Simulation summary

ScIn(PO4)2 (I-4m2) | r²SCAN (remark: signs depend on the cell's orientation) | piezo constant e15: -0.26 C/m2 | piezo constant e31: -0.02 C/m2
SrSb₂O₄ (C2/m, #12), p-type carriers | HSE06 + spin-orbit coupling | Seebeck coefficient α for a doping density of 1e+18/cm³ at 600 K: 671 μV K⁻¹ | Seebeck coefficient α for a doping density of 1e+19/cm³ at 600 K: 472 μV K⁻¹ | Seebeck coefficient α for a doping density of 1e+20/cm³ at 600 K: 276 μV K⁻¹ | Seebeck coefficient α for a doping density of 1e+21/cm³ at 600 K: 114 μV K⁻¹
BaCo₂P₂O₈ (R-3, #148), T/K = 300 | r2SCAN+U | lattice thermal conductivity κ_L: 3.9 W m⁻¹ K⁻¹ | lattice contribution to thermal conductivity in the isotopically pure limit: 3.9 W m⁻¹ K⁻¹ | κ_lat (grain size 100 nm): 3.0 W m⁻¹ K⁻¹ | lattice heat diffusivity: 1.7 mm²/s | heat capacity at constant volume (C_v): 2.34 MJ/(m³ K) | heat-capacity-weighted anharmonic linewidth-to-frequency ratio in percent: 2.1
Li2W2O7 (P-1), electrons | r2SCAN + spin-orbit coupling (remark: The electrons are so heavy that they may hop rather than move in bands, which the calculation assumes) | Seebeck coefficient α for a doping density of 1e+18/cm³ at 300 K: -700 μV K⁻¹ | Seebeck coefficient α for a doping density of 1e+19/cm³ at 300 K: -502 μV K⁻¹ | Seebeck coefficient α for a doping density of 1e+20/cm³ at 300 K: -306 μV K⁻¹ | Seebeck coefficient α for a doping density of 1e+21/cm³ at 300 K: -123 μV K⁻¹
Ti-Fe-Rh-Al compound TiFeRhAl (F-43m, #216) | HSE06 + spin-orbit coupling | intrinsic thermopower at 900 K: 245 μV K⁻¹
CuGa2AsTe2 (I-4m2), electrons | r2SCAN + spin-orbit coupling (remark: The undoped crystal's own electrons and holes change the coefficient by 10 μV/K or more up to 10¹⁸ per cm³ at 600 K and up to 10¹⁹ at 900 K, and the second set's often at heavier doping and lower temperature too. Those values hang on the gap, and on giving electrons and holes the same relaxation time. r2SCAN usually makes a gap too narrow. HSE06 gives these bands a gap of 0.77 eV) | maximum PF/τ at 300 K with a Seebeck coefficient of at least 100 μV/K in magnitude: 11 ×10¹⁰ W/(m K² s)
L12 PbPt₃, CB electrons | r2SCAN + spin-orbit coupling (remark: The undoped crystal's own electrons and holes change the coefficient by 10 μV/K or more up to 10²¹ per cm³ at 300 K, up to 10²¹ at 600 K and up to 10²¹ at 900 K, and the second set's often at heavier doping and lower temperature too. Those values, of which some even have their sign reversed, hang on the overlap, and on giving electrons and holes the same relaxation time. HSE06 gives these bands no gap) | Seebeck coefficient α for a doping density of 1e+18/cm³ at 900 K: 13 μV K⁻¹ | Seebeck coefficient α for a doping density of 1e+19/cm³ at 900 K: 13 μV K⁻¹ | Seebeck coefficient α for a doping density of 1e+20/cm³ at 900 K: 9 μV K⁻¹ | Seebeck coefficient α for a doping density of 1e+21/cm³ at 900 K: -26 μV K⁻¹
strontium molybdenum oxide SrMoO₃ (C2/m, #12) | r2SCAN+U | heat of formation: -2.63 eV per atom [measured: SrMoO3 (Pm-3m): formation enthalpy = -306 kcal/mol (298 K)]